Computed values

Calculations on AgGaCr<sub>4</sub>Se<sub>8</sub> (space group F-43m) (at T = 300 K) with r2SCAN meta-GGA yield a frequency below which heat is carried (50%) of 33 cm-1 and a frequency below which heat is carried (90%) of 107 cm-1.
Calculations on Rb<sub>3</sub>Mn<sub>2</sub>Br<sub>2</sub>Cl<sub>5</sub> (space group I4/mmm) (at T = 300 K) with r2SCAN+U+rVV10 yield a frequency below which heat is carried (50%) of 41 cm-1 and a frequency below which heat is carried (90%) of 174 cm-1.
With r2SCAN meta-GGA, we obtain for Ca2B2O5 (space group P212121) (at 300 K) a frequency below which heat is carried (50%) of 73 cm-1 and a frequency below which heat is carried (90%) of 179 cm-1.
With r2SCAN meta-GGA, we obtain for TmBi<sub>2</sub>O<sub>4</sub>Cl (space group P4/mmm) (at T = 300 K) a frequency below which heat is carried (50%) of 61 cm-1 and a frequency below which heat is carried (90%) of 314 cm-1.